Sr3In4Ga2 [C2/m], (010) surface, 7.3 Å film; MACE-MPA-0 (machine-learned potential); surface energy per unit area: 0.6 J/m2
Zr3O2 [R-3c], (10-11)-oriented surface, 11.5 Å thick layer; r²SCAN; surface energy per unit area: 1.8 J/m2
HfMoO4 [Cmmm], V_Hf⁰, calculated in a cell of 24 atoms; PBEsol+SOC; density of states within about 0.4 eV of the Fermi energy: 0.234 states/eV per atom; total spin moment m_s of the cell: 3.993 μB; highest spin moment of any atom: 0.906 μB; largest magnitude of the atomic orbital moment μ_L: 0.056 μB
Hf3Zr6N [Cmc21]; LDA; density of states within about 0.4 eV of the Fermi energy: 0.881 states/eV per atom
Ba2Au3AgGa4 [C222], La_Ba, 1 out of 6; r²SCAN; density of states within about 0.4 eV of the Fermi energy: 0.510 states/eV per atom
Ti2Ni, slab cut parallel to the (101) plane, approx. thickness: 14 Å, orientation: {310} (parent cubic basis); r²SCAN; density of states within about 0.2 eV of the Fermi energy: 0.871 states/eV per atom
SrRuZnP [P4/nmm], V_Sr⁰, calculated in a cell of 32 atoms; r²SCAN+rVV10; density of states within about 0.4 eV of the Fermi energy: 0.440 states/eV per atom
LaPd2GeSb [P4/nmm], (110)-oriented surface, 8.9 Å thick layer; r²SCAN+SOC; electron work function: 4.1 eV